Calculated properties

HSE06 predicts that the tetragonal ordered Sr0.8Ca0.2O (1 1 0) surface (space group I4/m, tetragonal) (SrO termination above SrO, from the bulk band edges) has a conduction band minimum below the vacuum level of -0.3 eV.
HSE06 predicts that the Hf(Zr)–Mg(Zr) pair in baddeleyite (ZrO2) (remark: the host may rearrange around Hf_Zr–Mg_Zr(+1); the host may rearrange around Mg_Zr(+1)) has an association energy (Hf(Zr)^{×} + Mg(Zr)^{•} → (Hf(Zr)–Mg(Zr))^{•}, energy cost of separating the pair) of 0.00 eV.
r2SCAN+rVV10 with HSE06 band edges predicts that S(W) in hexagonal WSeS (space group P-6m2, hexagonal) (1d site at (1/3, 2/3, 0.5)) (remark: further charges may be stable) has a ZPL energy for hole capture by the -1 charge state of 0.99 eV, a structural relaxation energy after a defect of charge -1 captures a hole of 0.03 eV, a photoluminescence peak energy for radiative recombination of a valence-band hole with the defect in charge state -1 of 0.96 eV and a luminescence band width at 300 K for capture of a hole by the defect with charge -1 of 0.09 eV.
HSE06 gives Sn on In's site in In3GaP4 (space group P-43m) an E(+/0) - E_VBM of 1.57 eV and an E_CBM - E(+/0) of 0.00 eV.
r2SCAN with HSE06 band edges gives K(Ba) in yavapaiite-type BaGeP2O8 (space group C2/m, monoclinic) (remark: further charges may be stable) a number of unpaired electrons (q = 0) of 1 and a number of unpaired electrons (q = -1) of 0.00.
r2SCAN+rVV10 with HSE06 band edges predicts that O on I's site in Nb3TeI7 (space group P3m1) (site 3d at 0.83 0.17 0.74) has a ZPL energy for hole capture by the -1 charge state of 1.00 eV, a structural relaxation energy after a defect of charge -1 captures a hole of 0.23 eV, an average phonon energy for hole capture in charge state -1 of 37 meV, a lower bound on the Huang–Rhys factor S for hole capture in charge state -1 of 6.1, a classical barrier ΔE_b for non-radiative hole capture in the -1 charge state of 0.66 eV and a photoluminescence peak energy for radiative recombination of a valence-band hole with the defect in charge state -1 of 0.77 eV.
r2SCAN with HSE06 band edges predicts that Cu(i) in wurtzite BeSe has a number of unpaired electrons (q = +1) of 0.00, a number of unpaired electrons (q = 0) of 1 and a number of unpaired electrons (q = -1) of 0.00.
HSE06 predicts that Bi(i) in orthorhombic BiB3O6 (space group Pca21, orthorhombic) has an E(5+/3+) - E_VBM of 0.72 eV, an E_CBM - E(5+/3+) of 4.65 eV, an E(3+/+) - E_VBM of 3.04 eV, an E_CBM - E(3+/+) of 2.33 eV, an E(+/0) - E_VBM of 4.40 eV and an E_CBM - E(+/0) of 0.98 eV.
r2SCAN gives the Al(Si)–V(Si) pair in 4H-SiC (remark: Al_Si–v_Si(+1) can rearrange into a lower defect; Al_Si–v_Si(0) can rearrange into a lower defect; Al_Si–v_Si can rearrange into a lower defect; at or just beyond a band edge in HSE06) an E(+/0) - E_VBM of -0.24 eV.
r2SCAN+rVV10 with HSE06 band edges gives Mg(Bi) in trigonal Bi2Cs3Br9 (under the most favorable growth conditions for the defect) (remark: further charges may be stable) a formation energy with the Fermi level at midgap of 0.65 eV.
r2SCAN with HSE06 band edges predicts that Se on Ge's site in diamond-cubic Ge (space group Fd-3m) (in the growth that favours it most) (remark: further charges may be stable) has a formation energy in the +2 charge state with the Fermi level at the valence band maximum of 1.40 eV, a formation energy in the +1 charge state with the Fermi level at the valence band maximum of 1.52 eV and a formation energy in the 0 charge state with the Fermi level at the valence band maximum of 2.02 eV.
r2SCAN+rVV10 predicts that a configurationally random alloy of Ca4Bi1.467As0.533O (space group I4/mmm, tetragonal) has a mean atomic volume of 25 Å3/atom.
r2SCAN gives the tetragonal Zn3PdTi8 (1 0 6) surface (space group P4/mmm, tetragonal) (Zn3PdTi8 termination above Zn3PdTi8) an outward displacement of the outermost Zn atoms relative to the slab centre of 0.00 angstrom and an outward displacement of the outermost Pd atoms relative to the slab centre of -0.20 angstrom.
r2SCAN with HSE06 band edges predicts that Li(Zn) in cation-ordered wurtzite WZn3N4 (2a site (0, 0.17, 0), in equilibrium with the host's decomposition products) has a formation energy in the 0 charge state with the Fermi level at the valence band maximum of 2.98 eV and a formation energy in the -1 charge state with the Fermi level at the valence band maximum of 3.10 eV.
HSE06 predicts that N(F) in L-Mg2NF has an E(+/0) - E_VBM of 0.28 eV, an E_CBM - E(+/0) of 3.32 eV, an E(0/-) - E_VBM of 0.99 eV, an E_CBM - E(0/-) of 2.61 eV, an E(-/2-) - E_VBM of 1.96 eV and an E_CBM - E(-/2-) of 1.64 eV.
r2SCAN predicts that the hexagonal VPdS2 (0001) surface (space group P-6m2, hexagonal) (S termination above V and, on the other side, Pd termination above S) has an averaged surface energy E_surf of 1.25 J/m² and a tensile surface stress averaged over both faces and all in-plane directions of -0.1 N/m.
r2SCAN predicts that the monoclinic SnHgCu2SeS3 (1 1 0) surface (space group Cm, monoclinic) (Hg termination above Se and, on the other side, S termination above Cu and S) has an averaged surface energy E_surf of 0.52 J/m² and a tensile surface stress averaged over both faces and all in-plane directions of 0.8 N/m.
r2SCAN+rVV10 gives the monoclinic Zn2MgTe3 (0 1 0) surface (space group Cc, monoclinic) (ZnTe termination above ZnTe, from the bulk band edges) a valence band maximum below the vacuum level of 5.7 eV.
r2SCAN predicts that the (10-14) surface of calcite CaCO3 (space group R-3c) (ending in O over CaCO, from the bulk band edges) has a conduction band minimum below the vacuum level of 0.7 eV.
r2SCAN predicts that V(As)^{×} in monoclinic Zn2Sr2As3 (space group C2/m, monoclinic) (4i, frac. coords. 0.43 0 0.38, μ_As at the As-rich limit) has an unrelaxed defect formation energy of 2.02 eV and a Δμ_tot of 1 Bohr magnetons.
r2SCAN gives a configurationally random alloy of SrAg0.5Cu0.5As (space group P63/mmc, hexagonal) a formation enthalpy of -0.9 eV per atom.
r2SCAN predicts that the monoclinic Ru2Lu5O12 (1 1 -2) surface (space group C2/m, monoclinic) (O termination above RuO4) has an occupied surface-state energy relative to the VBM of 0.20 eV and an azimuthally averaged tensile surface stress of 2.1 N/m.
HSE06 gives P(Zn) in chalcopyrite ZnGeP2 an E(0/-) - E_VBM of 1.34 eV and an E_CBM - E(0/-) of 0.55 eV.
r2SCAN predicts that the monoclinic Cr2GaKO8 (1 1 -2) surface (space group C2/m, monoclinic) (O termination above O and 2 O, from the bulk band edges) has a conduction band minimum below the vacuum level of 5.6 eV.